Computed values

## Cu (space group Fm-3m), solute Co on the (111) surface, unreconstructed, with the A step (close-packed, with a square microfacet), on the vicinal (557) surface with terraces 12.4 Å wide, one Co per 7.6 Å of step, with Co in place of a top-layer Cu atom in the terrace's middle
PBEsol results
height above the unrelaxed terrace: -0.11 Å
shortest Co-Cu distance: 2.45 Å